- amorphous Si3N4 with 4.3 NH2 and 4.3 NH per nm², reaction [C2H3O2]* + Ti(NMe2)4 → NMe2* + [C2H3O2]Ti(NMe2)3 (Ti(NMe2)4 = tetrakis(dimethylamido)titanium) at a full inhibitor layer of acetic acid (bound by AcOH + NH2* → C2H3O2* + NH3; 4.3 per nm²), less one molecule per cell,, 1.16 nm² cell: rev-vdW-DF2//r2SCAN+rVV10 (remark: not checked against measurements; its edge-sharing tetrahedra may be unusually reactive; one patch of a glass that a learned potential made; the slab has a lower form) transition-state energy relative to the separated reactants 2.19 eV, activation barrier from the adsorbed state 2.89 eV, reaction energy from the separated reactants to the adsorbed products -1.10 eV, reaction energy from the separated reactants to the separated products -0.72 eV